DFT results

I8In2Mg3 (C2/m) was studied in r2SCAN+rVV10, where its mean Bader basin volume V_Bader of Mg equals 6.6 Å3, its mean Bader basin volume V_Bader of In equals 33.2 Å3 and its mean Bader basin volume V_Bader of I equals 49.6 Å3.
Within r2SCAN meta-GGA, Cu6Au5Ga (Cmmm) is found to have a mean Bader basin volume V_Bader of Cu of 11.3 Å3, a mean Bader basin volume V_Bader of Au of 18.2 Å3 and a mean Bader basin volume V_Bader of Ga of 13.1 Å3.
Within r2SCAN meta-GGA, Bi6O16TiV2 (C2) is found to have a mean Bader basin volume V_Bader of Bi of 18.8 Å3, a mean Bader basin volume V_Bader of Ti of 6.9 Å3, a mean Bader basin volume V_Bader of V of 7.5 Å3 and a mean Bader basin volume V_Bader of O of 14.3 Å3.
Within r2SCAN+rVV10, (H3O)2C2O2N8 (C2/m) is found to have a mean Bader basin volume V_Bader of C of 6.5 Å3, a mean Bader basin volume V_Bader of H of 1.3 Å3, a mean Bader basin volume V_Bader of O of 14.7 Å3 and a mean Bader basin volume V_Bader of N of 11.3 Å3.
Within r2SCAN+rVV10, FrCmTe4 (P4/nbm) is found to have a mean Bader basin volume V_Bader of Fr of 45.8 Å3, an average Bader volume of Cm of 21.5 Å3 and a mean Bader basin volume V_Bader of Te of 39.7 Å3.
Within r2SCAN meta-GGA, NiRh2Zn4 (I4/mmm) is found to have a mean Bader basin volume V_Bader of Ni of 13.0 Å3, a mean Bader basin volume V_Bader of Rh of 17.6 Å3 and a mean Bader basin volume V_Bader of Zn of 12.7 Å3.
O10Tm3U2 (C2/m) was studied in r2SCAN+U, where its mean Bader basin volume V_Bader of Tm equals 11.6 Å3, its mean Bader basin volume V_Bader of U equals 14.0 Å3 and its mean Bader basin volume V_Bader of O equals 11.9 Å3.
Within r2SCAN meta-GGA, CoHf2Pt9 (P4/mmm) is found to have a mean Bader basin volume V_Bader of Hf of 11.2 Å3, a mean Bader basin volume V_Bader of Co of 10.2 Å3 and a mean Bader basin volume V_Bader of Pt of 17.2 Å3.
Within r2SCAN meta-GGA, In5Mg2 (P4/mbm) is found to have a mean Bader basin volume V_Bader of Mg of 7.4 Å3 and a mean Bader basin volume V_Bader of In of 31.2 Å3.
Within r2SCAN meta-GGA, Pd2RuTa (P4/mmm) is found to have a mean Bader basin volume V_Bader of Ta of 12.8 Å3, a mean Bader basin volume V_Bader of Ru of 15.9 Å3 and a mean Bader basin volume V_Bader of Pd of 15.5 Å3.
BaMg4Ag (Pmma) was studied in r2SCAN meta-GGA, where its mean Bader basin volume V_Bader of Ba equals 33.3 Å3, its mean Bader basin volume V_Bader of Mg equals 19.5 Å3 and its mean Bader basin volume V_Bader of Ag equals 55.5 Å3.
Al4C6Hf3 (R-3m) was studied in r2SCAN meta-GGA, where its mean Bader basin volume V_Bader of Hf equals 11.2 Å3, its mean Bader basin volume V_Bader of Al equals 4.3 Å3 and its mean Bader basin volume V_Bader of C equals 17.4 Å3.
Within r2SCAN meta-GGA, Pt6ScSn (P4/mmm) is found to have a mean Bader basin volume V_Bader of Sc of 9.1 Å3, a mean Bader basin volume V_Bader of Pt of 17.6 Å3 and a mean Bader basin volume V_Bader of Sn of 13.6 Å3.
Within r2SCAN meta-GGA, B2Pd5 (C2/c) is found to have a mean Bader basin volume V_Bader of Pd of 14.6 Å3 and a mean Bader basin volume V_Bader of B of 6.8 Å3.
BaAg2BiSb (P4/nmm) was studied in r2SCAN+rVV10, where its mean Bader basin volume V_Bader of Ba equals 28.3 Å3, its mean Bader basin volume V_Bader of Ag equals 23.2 Å3, its mean Bader basin volume V_Bader of Bi equals 32.4 Å3 and its mean Bader basin volume V_Bader of Sb equals 31.7 Å3.
Rh2NiAl (P4/mmm) was studied in r2SCAN meta-GGA, where its mean Bader basin volume V_Bader of Rh equals 17.9 Å3, its mean Bader basin volume V_Bader of Ni equals 10.3 Å3 and its mean Bader basin volume V_Bader of Al equals 5.0 Å3.
Within r2SCAN+rVV10, GaSe3Th4 (Pm-3m) is found to have a mean Bader basin volume V_Bader of Ga of 29.2 Å3, a mean Bader basin volume V_Bader of Th of 24.7 Å3 and a mean Bader basin volume V_Bader of Se of 28.1 Å3.
Li2O3Pb (C2/c) was studied in r2SCAN meta-GGA, where its mean Bader basin volume V_Bader of Li equals 3.2 Å3, its mean Bader basin volume V_Bader of Pb equals 13.3 Å3 and its mean Bader basin volume V_Bader of O equals 14.8 Å3.
Br6PdSe2 (P-1) was studied in r2SCAN+rVV10, where its mean Bader basin volume V_Bader of Pd equals 19.4 Å3, its mean Bader basin volume V_Bader of Se equals 22.0 Å3 and its mean Bader basin volume V_Bader of Br equals 34.5 Å3.
Within r2SCAN meta-GGA, Hf2GaN (R3m) is found to have a mean Bader basin volume V_Bader of Hf of 14.2 Å3, a mean Bader basin volume V_Bader of Ga of 21.8 Å3 and a mean Bader basin volume V_Bader of N of 11.6 Å3.
Within r2SCAN meta-GGA, Y2MgZn3 (P-3m1) is found to have a mean Bader basin volume V_Bader of Y of 17.0 Å3, a mean Bader basin volume V_Bader of Mg of 7.2 Å3 and a mean Bader basin volume V_Bader of Zn of 27.7 Å3.
Zr3IrPdAuZn3 (P-6) was studied in r2SCAN meta-GGA, where its mean Bader basin volume V_Bader of Zr equals 14.1 Å3, its mean Bader basin volume V_Bader of Ir equals 24.4 Å3, its mean Bader basin volume V_Bader of Pd equals 22.6 Å3, its mean Bader basin volume V_Bader of Au equals 23.2 Å3 and its mean Bader basin volume V_Bader of Zn equals 15.0 Å3.
Within r2SCAN meta-GGA, H12Li4N6Zn (C2221) is found to have a mean Bader basin volume V_Bader of Li of 3.2 Å3, a mean Bader basin volume V_Bader of Zn of 12.5 Å3, a mean Bader basin volume V_Bader of N of 18.3 Å3 and a mean Bader basin volume V_Bader of H of 4.4 Å3.
Within r2SCAN meta-GGA, HgPbSr (P63mc) is found to have a mean Bader basin volume V_Bader of Sr of 21.0 Å3, a mean Bader basin volume V_Bader of Hg of 33.4 Å3 and a mean Bader basin volume V_Bader of Pb of 37.1 Å3.